* O$_2$SSc$_2$ in P-3m1, no. 164: DFT (r2SCAN) V$_{zz}$(Sc) 0.71 ×10²¹ V/m², asymmetry parameter of the electric field gradient at Sc 0.00, absolute value of the nuclear quadrupole coupling constant of scandium 3.75 MHz, Sc NQR frequency ν$_{NQR}$ (highest line) 0.804 MHz, V$_{zz}$(O) -1.90 ×10²¹ V/m², asymmetry parameter of the electric field gradient at O 0.00
* La(SeO3)Cl in Pnma: DFT (r2SCAN) hole mass along the a-axis 7.8 m_0, hole effective mass along the b axis 15 m_0, m$_h$* along c 19 m_0
* CuGe$_4$O$_{12}$Yb$_2$ in P-1, no. 2: r2SCAN+U nearest-neighbour Ge–O distance 1.73 Å, nearest-neighbour Cu–O distance 1.96 Å, nearest-neighbour Yb–O distance 2.20 Å
* C$_5$H$_9$Br$_4$FeN$_2$ in P2$_1$, no. 4: r2SCAN+rVV10 distance to the convex hull 167 meV atom⁻¹, atomization energy per atom 4.10 eV/atom, density 2.58 g/cm3
* Cs2TlBaBr5 in Cmc21: r2SCAN+rVV10 centre of gravity of the occupied Ba 5p states with respect to the top of the valence band -12.33 eV, Br 4p orbital occupancy per atom 5.7, centre of gravity of the occupied Br 4p states with respect to the top of the valence band -1.96 eV
* FePt$_4$ in R-3m, no. 166: DFT (r2SCAN) magnitude of m$_s$(Fe) with SOC 3.26 Bohr magnetons, net spin moment μ$_S$ from a spin-orbit calculation 3.89 μB per formula unit
* ordered Hf$_{4.5}$Ti$_{0.5}$In in P4/mmm, no. 123: DFT (r2SCAN) bare Drude plasma energy 2.37 eV, minimum unscreened plasma energy over polarizations 2.15 eV, energy of the lowest plasmon mode 17.02 eV, −ε$_1$/ε$_2$ at 633 nm 0.29, total solar absorptance of an opaque surface 38 %, visible transmittance T$_{vis}$ at a film thickness of 10 nm 23 %
* BRh$_6$Y$_2$ in Fm-3m, no. 225: DFT (r2SCAN) interband ε$_2$ at 0.5 eV 56, interband ε$_2$ at 0.75 eV 41, interband ε$_2$ at 1 eV 39, interband ε$_2$ at 1.25 eV 34, interband ε$_2$ at 1.5 eV 27, interband ε$_2$ at 2 eV 9.7